Calculated properties

- MgAg5 (R32): DFT-r2SCAN DOS(EF) 0.28 per eV per atom
- monoclinic AsP (#10): r²SCAN+rVV10 DOS(EF) 0.035 per eV per atom
- orthorhombic CrCoRh (#63): DFT-r2SCAN DOS(EF) 0.84 per eV per atom
- cubic Sc3Zn3O (#227): DFT-r2SCAN DOS(EF) 0.51 per eV per atom
- monoclinic Pd6Ag5Au (#12): DFT-r2SCAN DOS(EF) 0.50 per eV per atom
- Sc2Co (I4/mmm): DFT-r2SCAN DOS(EF) 0.40 per eV per atom
- monoclinic ZrTi5N4 (#12): DFT-r2SCAN DOS(EF) 0.50 per eV per atom
- tetragonal Mg12ZnGa3 (#123): DFT-r2SCAN DOS(EF) 0.34 per eV per atom
- orthorhombic V6CrRh (#65): DFT-r2SCAN DOS(EF) 0.70 per eV per atom
- monoclinic Ba8PdPt2Au (#10): DFT-r2SCAN DOS(EF) 0.44 per eV per atom
- tetragonal WFeNiIr (#119): DFT-r2SCAN DOS(EF) 0.48 per eV per atom
- tetragonal La2Pd4ZnGa3 (#115): DFT-r2SCAN DOS(EF) 0.65 per eV per atom
- NiPdGa (P4/nmm): DFT-r2SCAN DOS(EF) 0.50 per eV per atom
- orthorhombic CaRh6Sn6 (#71): DFT-r2SCAN DOS(EF) 0.28 per eV per atom
- Fe2Pd6B (Fm-3m): DFT-r2SCAN DOS(EF) 0.29 per eV per atom
- monoclinic Rh5Cu (#8): DFT-r2SCAN DOS(EF) 1.40 per eV per atom
- MnNiAl12 (Amm2): DFT-r2SCAN DOS(EF) 0.34 per eV per atom
- orthorhombic BaHf2CuAs4 (#63): DFT-r2SCAN DOS(EF) 0.31 per eV per atom
- monoclinic Ba2Fe2Ge2N (#12): DFT-r2SCAN DOS(EF) 0.40 per eV per atom
- monoclinic CaLa2Co4Ga2 (#12): DFT-r2SCAN DOS(EF) 0.44 per eV per atom
- tetragonal Eu2AgGa7 (#115): DFT-r2SCAN DOS(EF) 0.33 per eV per atom
- Ag6SeCl12 (R-3): r²SCAN+rVV10 DOS(EF) 0.38 per eV per atom
- tetragonal Ru2PdZn9 (#123): DFT-r2SCAN DOS(EF) 0.50 per eV per atom
- orthorhombic La2Mg4NiPd (#38): DFT-r2SCAN DOS(EF) 0.56 per eV per atom